{"compound": "tetragonal ZnLiCsTe₂", "space_group": "I4̄m2, no. 119", "method": "PET-OMAD-S (machine-learned potential)", "shear modulus (VRH average) [GPa]": 14.35, "Hill Young's modulus E_H [GPa]": 35.15, "elastic modulus C11 [GPa]": 47.04, "elastic modulus C12 [GPa]": 7.42, "elastic modulus C13 [GPa]": 13.09, "elastic modulus C33 [GPa]": 31.79}
{"compound": "W2Mo5", "space_group": "I4/mmm", "method": "SevenNet-l3i5 (machine-learned potential)", "shear modulus (VRH average) [GPa]": 54.64, "Hill Young's modulus E_H [GPa]": 153.9, "elastic modulus C11 [GPa]": 382.9, "elastic modulus C12 [GPa]": 228.3, "elastic modulus C13 [GPa]": 230.9, "elastic modulus C33 [GPa]": 384.0}
{"compound": "BaAgBiS3", "space_group": "P21/m", "method": "MACE-MPA-0 (machine-learned potential)", "shear modulus (VRH average) [GPa]": 19.32, "Hill Young's modulus E_H [GPa]": 50.35, "Poisson's ratio from the Hill-averaged bulk and shear moduli": 0.303, "v_L (polycrystal) [km s⁻¹]": 3.492, "transverse acoustic velocity v_T in polycrystalline form [km s⁻¹]": 1.856, "θ_D from the mean sound velocity [K]": 205.4}
{"compound": "hexagonal Rh₃CaGe₂", "space_group": "P6/mmm, no. 191", "method": "HISS", "shear modulus (VRH average) [GPa]": 86.75, "Hill Young's modulus E_H [GPa]": 220.2, "elastic modulus C11 [GPa]": 244.6, "elastic modulus C12 [GPa]": 73.98, "elastic modulus C13 [GPa]": 126.2, "elastic modulus C33 [GPa]": 330.5}
{"compound": "triclinic C₁₀H₈N₂O₂Se", "space_group": "P1̄, no. 2", "method": "SevenNet-l3i5+D3(BJ) (machine-learned potential)", "shear modulus (VRH average) [GPa]": 5.06, "Hill Young's modulus E_H [GPa]": 13.48, "Poisson's ratio from the Hill-averaged bulk and shear moduli": 0.332}
{"compound": "orthorhombic CuAg₇", "space_group": "Fmmm, no. 69", "method": "GFN1-xTB (tight binding)", "shear modulus (VRH average) [GPa]": 19.72, "Hill Young's modulus E_H [GPa]": 55.80, "Poisson's ratio from the Hill-averaged bulk and shear moduli": 0.415, "v_L (polycrystal) [km s⁻¹]": 3.825, "transverse acoustic velocity v_T in polycrystalline form [km s⁻¹]": 1.460, "θ_D from the mean sound velocity [K]": 186.9}
{"compound": "AuCuCoSn", "space_group": "Ama2", "method": "PET-OMat-S (machine-learned potential)", "shear modulus (VRH average) [GPa]": 27.66, "Hill Young's modulus E_H [GPa]": 76.33, "Poisson's ratio from the Hill-averaged bulk and shear moduli": 0.380, "v_L (polycrystal) [km s⁻¹]": 3.477, "transverse acoustic velocity v_T in polycrystalline form [km s⁻¹]": 1.532, "θ_D from the mean sound velocity [K]": 206.8}
{"compound": "rhombohedral HfSeHBr", "space_group": "R3m, no. 160", "method": "rev-vdW-DF2", "shear modulus (VRH average) [GPa]": 26.23, "Hill Young's modulus E_H [GPa]": 65.33, "elastic modulus C11 [GPa]": 156.5, "elastic modulus C12 [GPa]": 40.85, "elastic modulus C13 [GPa]": 8.77}